Computed values

| compound | space group | case | theory | result |
|---|---|---|---|---|
| Ru2CrSi | Fm-3m, cubic | - | r2SCAN | V/N 13 Å3/atom |
| CaCuSi2 | Cmcm, orthorhombic | - | r2SCAN | total magnetic moment per atom 0.0 Bohr magnetons per atom |
| BaRh5Sb3 | Cmcm | - | r2SCAN | bulk modulus B 127 GPa |
| YZn3P3 | P63/mmc, hexagonal | - | r2SCAN | ρ 4.64 g/cm3; decomposition energy (negative if stable) -17 meV atom⁻¹; E_coh 3.42 eV atom⁻¹ |
| 1T-ZrTe2 | P-3m1, trigonal | neutral point defect V_{Zr}, Zr-rich | r2SCAN | formation enthalpy 4.9 eV |
| ZnAlAsSe | Pmm2 | - | HSE06 | theoretical smallest direct band-gap energy Eg,dir 1.85 eV; ρ 4.43 g/cm3; decomposition energy (negative if stable) 48 meV atom⁻¹ |
| MoCoB | Pnma, orthorhombic | (112) surface plane, no spin | r2SCAN | work function Φ 4.8 eV |
| Hf3TaN | Pm-3m, cubic | (100) surface plane | RPBE | adsorption energy of atomic hydrogen at the GGA-RPBE level -0.78 eV |